Computed values

[HSE06 hybrid DFT] F2O6P2Ti (P-3m1), (0001) slab, terminated by F over P, from the bulk band edges: electron affinity χ = 5.0 eV
[r²SCAN+rVV10] C12H8MnN4S2 (C2/c), (010) slab, terminated by 4 H (out of MnH4S2) over 2 C, 2 C, 2 C, 2 C, 2 H, C2N2, 2 H, MnS2 (out of MnH4S2) and 2 C, from the bulk band edges: electron affinity χ = 1.3 eV
[r2SCAN meta-GGA] As2CuGa3Se2 (P-4m2), (001) slab, terminated by a half-occupied layer of Cu over Se, from the bulk band edges: electron affinity χ = 4.5 eV
[HSE06 hybrid DFT] CuMg5O6 (C2/m), (131) slab, terminated by CuMg5O6 over CuMg5O6, from the bulk band edges: electron affinity χ = 1.9 eV
[r²SCAN+U] F6MnSnV (P-31c), (10-10) slab, terminated by Mn (out of MnV) over a half-occupied layer of F, a half-occupied layer of F, V (out of MnV) and Sn2F4, from the bulk band edges: electron affinity χ = 2.5 eV
[HSE06 hybrid DFT] Ba2MgB2S6 (C2/m), (20-1) surface, ending in S over B, from the bulk band edges: electron affinity χ = 4.1 eV
[r2SCAN meta-GGA] Ba2Cu3S6V (C2/c), (100) slab, terminated by Ba over 3 S, from the bulk band edges: electron affinity χ = 3.5 eV
[r2SCAN meta-GGA] BaO8P2Si (C2/m), (001) slab, terminated by a half-occupied layer of Ba over O, from the bulk band edges: electron affinity χ = -2.3 eV
[HSE06 hybrid DFT] La5N9Si3 (Cmce), (110) slab, terminated by a half-occupied layer of La4N4 over La, from the bulk band edges: electron affinity χ = 0.0 eV
[r2SCAN meta-GGA] Sc2VO4(AsO4) (I-4m2), (101) surface, ending in Sc over 2 O, O and VO, from the bulk band edges: electron affinity χ = 3.2 eV
[r²SCAN+rVV10] F2FeS6 (P-1), (012) slab, terminated by S over F, from the bulk band edges: electron affinity χ = 4.0 eV
[r2SCAN meta-GGA] Cu6S8Se4Sn3Zn3 (Cm), (010) slab, terminated by Cu2S2 (out of Cu6S6) over Zn3Sn3Se4S2, from the bulk band edges: electron affinity χ = 5.2 eV
[r2SCAN meta-GGA] Lu2ZnO4 (C2/m), (311) surface, ending in 2 Lu over ZnO4, from the bulk band edges: electron affinity χ = 2.1 eV
[r2SCAN meta-GGA] sillimanite (Al2O5Si), (001) slab, terminated by AlSiO2 over 2 O, from the bulk band edges: electron affinity χ = 2.9 eV
[r²SCAN+rVV10] Nb2S11Tl4 (P-1), (001) slab, terminated by Tl over S, from the bulk band edges: electron affinity χ = 3.9 eV
[HSE06 hybrid DFT] BaO7Si2Zr (P21/c), (010) slab, terminated by Zr over Ba, from the bulk band edges: electron affinity χ = -0.6 eV